DFT results

Task: estimate the LDA result for TaCo2 (Fd-3m) (no spin).
Answer: calculated VBM–CBM gap 0.00 eV